[r²SCAN+rVV10] amorphous Al2O3 with 7.2 OH groups/nm², surface Al atom (bonded to 4 O, and to O of the adsorbate; 1.8 Å below the adsorbate-free surface's top heavy atom) beside reacted CF3COOH (split into C2F3O2 (on Al) and H (on O)), 0.90 nm⁻² coverage (remark: one small patch, and a learned potential made the glass; the surface is metastable, as it has a lower form; other products may be lower): shortest Al–O bond = 1.80 Å, longest Al–O bond = 1.94 Å, r(Al_surf–O_ads) = 1.87 Å